Computed values

1. YSc3Ga2 (Immm): r²SCAN distance between nearest gallium atoms 2.58 Å, distance between the nearest scandium and gallium atoms 2.73 Å, distance between the nearest yttrium and gallium atoms 3.09 Å
2. TlInS (P2₁/m): r2SCAN+rVV10 distance between the nearest indium and sulfur atoms 2.63 Å, distance between the nearest thallium and sulfur atoms 2.93 Å
3. HgPtCl₅ (C2/c): r2SCAN+rVV10 distance between the nearest platinum and chlorine atoms 2.31 Å, distance between the nearest mercury and chlorine atoms 2.50 Å
4. Cs2AmF6 (P-3m1): r²SCAN distance between the nearest americium and fluorine atoms 2.15 Å, distance between the nearest cesium and fluorine atoms 3.06 Å
5. SrCuAuSn₂ (I-4m2): r²SCAN distance between the nearest gold and tin atoms 2.69 Å, distance between the nearest copper and tin atoms 2.69 Å, distance between the nearest strontium and tin atoms 3.58 Å
6. KMgUCl6 (P-31c): r2SCAN+U distance between the nearest magnesium and chlorine atoms 2.52 Å, distance between the nearest uranium and chlorine atoms 2.78 Å, distance between the nearest potassium and chlorine atoms 3.15 Å
7. Ti₂Ir₃Ga₂ (R-3m): r²SCAN distance between the nearest iridium and gallium atoms 2.54 Å, distance between the nearest titanium and iridium atoms 2.56 Å
8. antiperovskite Sc₃TlC: r²SCAN distance between the nearest scandium and carbon atoms 2.27 Å, distance between the nearest scandium and thallium atoms 3.21 Å
9. RbPuTe₂ (P6₃/mmc): r2SCAN+rVV10 distance between the nearest plutonium and tellurium atoms 3.16 Å, distance between the nearest rubidium and tellurium atoms 3.64 Å
10. C₆H₁₃Cl₂Fe₂NO₁₁ (Cc): r2SCAN+U+rVV10 distance between the nearest hydrogen and oxygen atoms 0.97 Å, distance between the nearest nitrogen and hydrogen atoms 1.03 Å, distance between the nearest hydrogen and carbon atoms 1.09 Å, distance between the nearest carbon and oxygen atoms 1.24 Å, distance between the nearest iron and oxygen atoms 1.93 Å, distance between the nearest iron and chlorine atoms 2.28 Å
11. Fr₃AuSn₄ (Pmmn): r²SCAN distance between the nearest gold and tin atoms 2.81 Å, distance between the nearest francium and gold atoms 3.83 Å
12. RbRaAsS₄ (P2₁/m): r2SCAN+rVV10 distance between the nearest arsenic and sulfur atoms 2.15 Å, distance between the nearest radium and sulfur atoms 3.22 Å, distance between the nearest rubidium and sulfur atoms 3.40 Å